Simulation summary

We ran PET-OMat-S (machine-learned potential) on Hg4Mg3Se2Te5 (R3m) and found that its formation energy is -0.5 eV per atom. When BaSrAg4 (Immm) is calculated with r2SCAN+rVV10, the formation energy is -0.2 eV per atom. When La5YAu4Ga2 (I4mm) is calculated with PET-OMat-S (machine-learned potential), the formation energy is -0.7 eV per atom. We ran r2SCAN+SOC on HfPdGa (P-6m2) and found that its formation energy is -0.7 eV per atom.